Task: estimate the r2SCAN meta-GGA result for the (11-20) facet of AlB2-type LuB₂ [P6/mmm, No. 191] (film 6.4 angstroms in thickness).
Answer: mean distance to the nearest neighbour 2.001 Å, distance between the film's outermost nuclei 5.223 Å and shortest distance between two atoms 1.649 Å